When the (001) surface of NaCl (8.4 Å film) is calculated with vdW-DF-cx, the surface energy is 0.3 J/m². In experiments on the (001) surface of NaCl (Fm-3m), the surface energy is 0.3 J/m² ((001) face, extrapolated to 0 K, cleavage or contact angle).
We ran PBE on the (100) surface of ZrRuNiSi2 [I-4m2] (5.8 Å film) and found that its surface energy is 2.3 J/m².
When the (11-20) surface of GaAlNP [P3m1] (7.0 Å film) is calculated with r2SCAN (remark: doubtful: it includes the strain energy of another functional's geometry), the surface energy is 0.5 J/m².
We ran LDA on the (11-20) surface of ordered Sc0.5Ga0.5N [R-3m] (7.7 Å film) and found that its surface energy is 2.6 J/m².
We ran r2SCAN on the (10-10) surface of HfNbAlC [P-3m1] (8.3 Å film) (remark: doubtful: it includes the strain energy of another functional's geometry) and found that its surface energy is 2.7 J/m².
When the (0001) surface of C40 NbSi2 (6.6 Å film) is calculated with PBEsol, the surface energy is 2.5 J/m².
When the (11-20) surface of ordered Mg0.5Zn0.5O [R-3m] (7.5 Å film) is calculated with PBE+D3 (remark: doubtful: it includes the strain energy of another functional's geometry), the surface energy is 2.3 J/m².
We ran revPBE+D3(BJ) on the (0001) surface of Mg3Au [P63/mmc] (17.0 Å film) (remark: doubtful: it includes the strain energy of another functional's geometry) and found that its surface energy is 1.4 J/m².
We ran PBEsol+D3(BJ) on the (110) surface of GaSb (13.0 Å film) (remark: doubtful: it includes the strain energy of another functional's geometry) and found that its surface energy is 0.8 J/m².
When the (10-11) surface of α-Zr [P63/mmc] (14.8 Å film) is calculated with r2SCAN (remark: doubtful: it includes the strain energy of another functional's geometry), the surface energy is 1.7 J/m². In experiments on Zr (α (hcp), P63/mmc), the mean surface energy is 1.9 J/m².
We ran PBEsol on the (110) surface of YHg [Pm-3m] (10.4 Å film) and found that its surface energy is 1.0 J/m².
When the (001) surface of MnAs [Pnma] (11.9 Å film) is calculated with rev-vdW-DF2 (remark: doubtful: it includes the strain energy of another functional's geometry), the surface energy is 1.6 J/m².